Calculated properties

[PBEsol+D3(BJ)] Li₂MgCl₄ [Cmmm, no. 65]: computed E_gap = 5.75 eV
[r²SCAN] Mg₂NbO₃ [P-3m1, no. 164]: crystallographic density Dx = 5.421 g/cc, avg. NN distance rNN = 2.095 Å, lattice parameter a = 2.906 Å, lattice parameter c = 7.938 Å, mean bond length between the Nb site and its 6 nearest neighbours = 2.298 Å
[r2SCAN+D3(BJ)] SrB6 [Pm-3m], -2.25% uniaxial strain along [110], other dimensions held: strain energy = 5.471 meV per atom, uniaxial normal stress (compression negative) = -7.286 GPa
[GGA-PBEsol] Cu₂HgSiSeTe₃ [Cm, no. 8], Cm ordering, 67% unlike pairs: DOS within ~0.4 eV of EF = 0.101 states/eV per atom
[PET-OMat-S (machine-learned potential)] Pd3Ni3Ag2AuIn6 [R3]: cell volume per atom = 18.7 Å³ per atom
[HSE] Na2AgRhCl6 [Fm-3m]: crystallographic density Dx = 3.171 g/cc, avg. NN distance rNN = 2.601 Å, lattice parameter a = 9.945 Å, mean bond length between the Na site and its 12 nearest neighbours = 3.519 Å
[MVS] ordered Sn₁.₅SiGe₀.₅N₄ [Cm, no. 8]: electron effective mass m* = 0.29 m_0
[PBEsol+SOC] YCoGe [P6₃/mmc, no. 194]: DOS within ~0.2 eV of EF = 0.898 states/eV per atom
[PET-OMat-S (machine-learned potential)] TaSSe, two-dimensional structure, uniaxially strained by +3% along a shortest lattice vector: strain energy = 5.950 meV per atom, 2D uniaxial stress σ (positive in tension) = 1.911 N/m
[GGA-PBEsol] Nb₄Cu₃Rh [Pmmm, no. 47], in the unit cell of Nb₄Ir₃Rh: DOS within ~0.2 eV of EF = 0.860 states/eV per atom
[r²SCAN] ordered In₀.₇₅Ga₀.₂₅As₀.₅Sb₀.₅ [Pmm2, no. 25], uniaxially strained by -0.5% along [010]: cell volume per atom = 30.2 Å³ per atom
[GLLB-SC] MgBePb₂P₄ [I-4, no. 82] (remark: doubtful): electron effective mass m* = 0.22 m_0
[MS2] PdSeBr [C2/m, no. 12] (remark: doubtful: it includes the strain energy of another functional's geometry): formation enthalpy = -0.37 eV atom⁻¹
[HSE] Ba₂GeSe₂S₂ [P2₁/m, no. 11]: mean bond length between the Ge site and its 4 nearest neighbours = 2.277 Å
[MACE-MPA-0 (machine-learned potential)] Co₈Pt [I4/mmm, no. 139]: cell volume per atom = 11.5 Å³ per atom
[GGA-PBEsol] Y2HfScZn12 [P-6m2]: cell volume per atom = 16.6 Å³ per atom
[MACE-MPA-0 (machine-learned potential)] Sc4AsS4 [C2/m], +3% uniaxial strain along [100]: cell volume per atom = 21.0 Å³ per atom
[HSE] Mn₃Co₂ [C2/c, no. 15]: computed E_gap = 0.00 eV
[HSE] RbK₄CuSb₂ [R-3m, no. 166]: lattice parameter a = 5.988 Å, lattice parameter c = 28.51 Å, crystallographic density Dx = 3.089 g/cc, avg. NN distance rNN = 3.187 Å
[HSE] Ag₂CuAl₄ [R3m, no. 160], -2% (0001) biaxial strain (remark: doubtful): DOS within ~0.2 eV of EF = 0.245 states/eV per atom
[rVV10] C₂H₆Cl₅SeTa [Cmc2₁, no. 36]: cell volume per atom = 17.0 Å³ per atom
[PET-OMat-S (machine-learned potential)] CaLaMg₄Cu₄ [P-1, no. 2]: formation enthalpy = -0.13 eV atom⁻¹
[GGA-PBEsol] Ca₂ScAg₄Ge₃ [P-4m2, no. 115], in the unit cell of Ca₂ScPd₄Ge₃: DOS within ~0.2 eV of EF = 0.411 states/eV per atom, GH = 24.15 GPa, E_Hill = 67.50 GPa, elastic stiffness c11 = 138.8 GPa, elastic stiffness c12 = 74.54 GPa, elastic stiffness c13 = 105.5 GPa
[SevenNet-l3i5 (machine-learned potential)] BaSr₂MgTe₄ [Imma, no. 74]: compression modulus = 33 GPa